Calculated properties

## Pb$_{2}$ZnSTe$_{2}$ (space group P$\bar{3}$m1)
PET-OMAD-S (machine-learned potential) results
elastic constant C44: 25.55 GPa
Poisson's ratio (Hill average): 0.315
longitudinal speed of sound in a polycrystal: 3.184 km/s
transverse speed of sound in a polycrystal: 1.654 km/s
elastic Debye temperature: 183.8 K